the Σ5 (310)[001] symmetric tilt coincidence-site-lattice boundary in CsCl-type NiAl with P occupying the Ni site (most stable site, one solute atom per 0.78 nm²) was studied in DFT-r2SCAN, where its minimum P-Ni distance from the solute equals 2.13 Å, its minimum P-Al distance from the solute equals 2.33 Å and its volume of the Voronoi polyhedron around the P solute equals 11.9 Å3.